Computed values

| Formula | Case | Theory | Remark | Result |
|---|---|---|---|---|
| β-Si3N4(0001) with 6.0 NH2 and 6.0 NH per nm² | Al atom (bonded to H and 2 C, and to N of the surface) of intact adsorbed AlHMe2, coverage 0.67 per nm² | r²SCAN+rVV10 | - | bond length Al-H 1.63 Å; bond length Al-C 1.98 Å; bond length Al-N (to the surface) 2.01 Å; height above the adsorbate-free surface's top heavy atom 1.8 Å |
| Ru(0001)-(1×1)-H with H in all fcc hollows | N atom (in C8H25MoN4; bonded to 2 C and Mo; N-C 1.45 Å, N-Mo 1.97 Å; one of 2 alike) of reacted Mo(NMe2)4 (turned into C8H25MoN4 (with H from the slab, on Ru)), θ = 0.99 nm⁻² | RPBE ΔSCF on r²SCAN+rVV10 geometries | not checked against measurements; other products may be lower | core-level N 1s binding-energy shift (relative to N bonded to 2 C and Mo in gaseous Mo(NMe2)4, after adding the adsorbate-free surface's work function) 0.07 eV |
| single Ga atom on freestanding pristine monolayer 1T-PtS2 | activated state for permeation through the membrane | r²SCAN+rVV10 | - | distance from the sheet's mid-plane 0.41 Å; Bader charge of Ga 1.25 e; Hirshfeld moment of Ga 0.02 μB; net spin moment 1 μB; shortest Ga-S distance 2.29 Å; shortest Ga-Pt distance 2.29 Å |
| Mo self-diffusion along the Σ17 (530)[001] symmetric tilt grain boundary in bcc Mo | - | DFT-PBEsol | the same calculation in r2SCAN missed its lab check; may depend on the cell's width | activation energy in the easiest direction minus the bulk's -1.93 eV |